First-principles data

Q: What does r2SCAN give for the (11-20) surface of CrZrCN [R3m] (7.9 Å film) (remark: not the ground state; doubtful: it includes the strain energy of another functional's geometry)?
A: The specific surface energy is 3.3 J m⁻².

Task: estimate the HSE06 result for a neutral Ga vacancy (site 2 of 3) in InGa3Al3N7 [R3m] (42-atom cell) (remark: doubtful).
Answer: calculated largest energy gap near the Fermi level 0.646 eV

Q: What does r2SCAN give for Hf2NbMn3 intermetallic [P4/mmm]?
A: The a-axis lattice constant is 3.124 Å, the c-axis length is 9.564 Å, the calculated density is 10.94 g/cm3, the average nearest-neighbor distance is 2.702 Å and the mean interatomic distance between hafnium and its 14 nearest neighbouring atoms is 2.932 Å.

Q: What does DD-RSH-CAM give for Ba3ZnO4 [R-3c]?
A: The calculated largest energy gap near the Fermi level is 4.717 eV and the calculated energy of the lowest unoccupied state relative to the highest occupied state is 4.717 eV.

Q: What does HSE06 give for a neutral vacant Sb site (4-fold site) in strontium magnesium palladium antimonide (Sr2MgPd4Sb3) [P-4m2] (30-atom cell, from the pure elements) (remark: doubtful: it includes the strain energy of another functional's geometry)?
A: The defect formation energy is 3.9 eV.

Task: estimate the HISS result for scandium gallium telluride (Sc5Ga2Te) [Fmmm].
Answer: D(E) averaged from about 0.4 eV below to about 0.4 eV above E_F 0.767 states/eV per atom

Task: estimate the r2SCAN result for the (11-20) facet of SrCaNF [R3m] (7.2 Å film).
Answer: E_vac − E_CBM 1.6 eV

Task: estimate the r2SCAN result for a neutral O vacancy (site 3 of 4) in LiFeSiO4 [Pc] (28-atom cell).
Answer: maximum displacement of a host atom from its unrelaxed position 0.234 Å

Task: estimate the r2SCAN+D3(BJ) result for a Ge atom occupying a Ga lattice site (site 3 of 3) in Sr2Ga3 intermetallic [C2/c] (1 in 18).
Answer: D(E) averaged from about 0.4 eV below to about 0.4 eV above E_F 0.491 states/eV per atom

Task: estimate the optB86b-vdW result for Ca2PtAl3 [R-3m].
Answer: D(E) averaged from about 0.4 eV below to about 0.4 eV above E_F 0.466 states/eV per atom

Q: What does r2SCAN give for Y6PSe3S2 [C2/m]?
A: The a-axis lattice constant is 6.908 Å, the b is 11.97 Å, the c-axis length is 7.027 Å, the calculated density is 5.236 g/cm3, the average nearest-neighbor distance is 2.775 Å and the angle between the a and c axes of the conventional cell is 109.1 deg.

Q: What does HSE06 give for Ti substituting for Bi in LaBiAl2O6 [R3] (1 in 4)?
A: The calculated energy of the lowest unoccupied state relative to the highest occupied state is 2.938 eV, the net spin magnetic moment per cell is 1 μ_B and the largest local magnetic moment (spin contribution) is 0.903 μ_B.

Q: What does PBEsol give for a Bi atom occupying a Ge lattice site (site 1 of 2) in IrPd3Ge2Si2 [Pm] (1 in 8)?
A: The D(E) averaged from about 0.4 eV below to about 0.4 eV above E_F is 0.274 states/eV per atom.

Q: What does HSE06 give for ordered Ba2CdAs1.5P0.5 [Cm]?
A: The mean interatomic distance between arsenic and its 2 nearest neighbouring atoms is 2.764 Å and the mean interatomic distance between phosphorus and its 2 nearest neighbouring atoms is 2.686 Å.

Task: estimate the BEEF-vdW result for FeZrAs2 [P4/nmm].
Answer: D(E) averaged from about 0.4 eV below to about 0.4 eV above E_F 0.604 states/eV per atom

Q: What does HSE06 give for a neutral vacant La site in barium lanthanum niobium oxide (Ba2LaNbO6) [I4/m] (40-atom cell)?
A: The calculated largest energy gap near the Fermi level is 2.303 eV, the calculated energy of the lowest unoccupied state relative to the highest occupied state is 0.406 eV, the net spin magnetic moment per cell is 3 μ_B and the largest local magnetic moment (spin contribution) is 0.564 μ_B.

Task: estimate the HISS result for the (010) facet of palladium selenide (Pd5Se4) [P2_1/c] (4.6 Å film).
Answer: workfunction 5.6 eV

Q: What does r2SCAN+D3(BJ)-ATM give for a Br atom occupying a Se lattice site in CdHg2S2Se [C2] (1 in 4)?
A: The calculated largest energy gap near the Fermi level is 0.610 eV and the calculated energy of the lowest unoccupied state relative to the highest occupied state is 0.000 eV.

Q: What does r2SCAN give for neutral Zn on the Al site (site 2 of 2) in zinc aluminum oxide (ZnAl4O7) [C2/c] (48-atom cell, from the pure elements) (remark: doubtful: the cell isn't fully relaxed)?
A: The defect formation energy is 6.6 eV.

Q: What does BEEF-vdW give for a (110)-oriented film of Sc3Ru2Co intermetallic (about 9 Å thick ({110} on the underlying cubic axes), with Rh for the outermost Co)?
A: The calculated bandgap energy is 0.0 eV.

Q: What does SOGGA give for Sc5Rh4Sn [P4/mmm]?
A: The D(E) averaged from about 0.4 eV below to about 0.4 eV above E_F is 0.464 states/eV per atom.

Task: estimate the r2SCAN+rVV10 result for O substituting for F (site 3 of 3) in Ge2SnF8 [C2/m] (1 in 24).
Answer: ΔE_sub 2.0 eV

Q: What does HSE06 give for TaWMo4RuIr [Pmm2]?
A: The E_form is -0.1 eV per atom.

Task: estimate the r2SCAN result for the (100) facet of cerium nickel arsenide (CeNi2As2) [P4/nmm] (4.2 Å film).
Answer: specific surface energy 0.9 J m⁻²

Task: estimate the SOGGA result for an As atom occupying a Sb lattice site (site 1 of 3) in δ-Sb2Te (1 in 24) (remark: doubtful).
Answer: D(E) averaged from about 0.4 eV below to about 0.4 eV above E_F 0.168 states/eV per atom

Task: estimate the MVS result for rock-salt ZrN.
Answer: D(E) averaged from about 0.2 eV below to about 0.2 eV above E_F 0.322 states/eV per atom and mean Fermi velocity ⟨v_F⟩ 10.52 10⁵ m/s

Task: estimate the OFR2 result for V2Mo3 intermetallic [R-3m].
Answer: calculated bandgap energy 0.0 eV

Task: estimate the HISS result for the (100) facet of V5Al3 intermetallic [I4/mmm] (7.3 Å film).
Answer: workfunction 4.5 eV

Task: estimate the PBEsol result for a neutral Y vacancy in YCoBN [P4/nmm] (32-atom cell).
Answer: D(E) averaged from about 0.4 eV below to about 0.4 eV above E_F 0.490 states/eV per atom

Task: estimate the BEEF-vdW result for the (001) facet of titanium arsenide (Ti2As) [I4/mmm] (21.1 Å film).
Answer: calculated bandgap energy 0.0 eV

Task: estimate the HSE06 result for the (001) surface of CuI2Br [P21/m] (10.3 Å film).
Answer: ionization energy 6.2 eV

Task: estimate the LDA result for Pt3Te8 [R-3].
Answer: D(E) averaged from about 0.4 eV below to about 0.4 eV above E_F 0.484 states/eV per atom